DFT-r2SCAN predicts that LaRh2SnAs [No. 129] has a colour CIELAB (L*) of 73, a colour CIELAB (a*) of -3, a colour CIELAB (b*) of 3 and a colour CIELAB (C*) of 4.
DFT-r2SCAN predicts that FeNi2Pt [No. 119] has a colour CIELAB (L*) of 85, a colour CIELAB (a*) of 0.00, a colour CIELAB (b*) of 0.00 and a colour CIELAB (C*) of 1.
DFT-r2SCAN predicts that LaRu2SiC [Cmcm] has a colour CIELAB (L*) of 75, a colour CIELAB (a*) of 3, a colour CIELAB (b*) of 0.00 and a colour CIELAB (C*) of 3.
DFT-r2SCAN gives La8ZnIn2 [No. 12] a colour CIELAB (L*) of 84, a colour CIELAB (a*) of 1, a colour CIELAB (b*) of -1 and a colour CIELAB (C*) of 2.